Within r²SCAN on HSE06 geometries, a fluorine–vacancy defect pair (FO–VO) in monoclinic hafnium dioxide (space group P2_1/c) (charge -2, spin 1/2, on the O site with 4 Hf at a mean 2.20 Å and the O site with 3 Hf at a mean 2.08 Å, about C1 symmetry, nucleus: O with 4 Hf at 2.08 to 2.26 Å, 2.13 Å from the atom with the most spin) (remark: in a test radical the isotropic part was over 25% off the all-electron value) is found to have an isotropic ¹⁷O HFCC of -10.5 MHz and an anisotropic ¹⁷O hyperfine coupling constant b (A∥ = a + 2b) of -5.43 MHz. Gold in an interstitial position (Au_i) in α-quartz silicon dioxide (space group P3_221) (charge 0, spin 1/2, about C1 symmetry, nucleus: O with 2 Si at 1.61 to 1.71 Å, 2.51 Å from the atom with the most spin) was studied in PBEsol on HSE06 geometries (remark: this charge is never the stable one), where its isotropic ¹⁷O HFCC equals -69.0 MHz, its anisotropic ¹⁷O hyperfine coupling constant b (A∥ = a + 2b) equals -23.8 MHz, its ¹⁷O quadrupolar coupling constant CQ equals -4.39 MHz and its spin density integrated over the atom's Voronoi cell equals 0.150 electrons. A nitrogen–nitrogen defect pair (NO–NO) in sapphire (aluminium oxide) (charge -1, spin 1/2, about C1 symmetry, nucleus: O with 4 Al at 1.86 to 1.99 Å, 2.74 Å from the atom with the most spin) was studied in HSE06, where its isotropic ¹⁷O HFCC equals -10.3 MHz, its anisotropic ¹⁷O hyperfine coupling constant b (A∥ = a + 2b) equals -4.02 MHz, its ¹⁷O quadrupolar coupling constant CQ equals 2.40 MHz, its EFG asymmetry parameter η equals 0.51, its spin density integrated over the atom's Voronoi cell equals 0.024 electrons and its s-orbital spin population in the atom's PAW sphere equals 0.001 electrons.